Calculated properties

## defect chalcopyrite HgAl₂Te₄
DFT-LDA results
enthalpy of formation: -0.4 eV/atom

## MoRuCo₂ (P4/mmm)
DFT (PBE) results
enthalpy of formation: 0.0 eV/atom